Calculations on CuZnO2 (P3m1, no. 156) with r2SCAN (remark: doubtful) yield an average volume per atom of 12 Å³ per atom.

Measurements on SnO2 (rutile, P42/mnm) find a bulk modulus of 203 GPa. Calculations on tin(IV) oxide (P3221, no. 154) with PBE yield a K_0 of 17 GPa.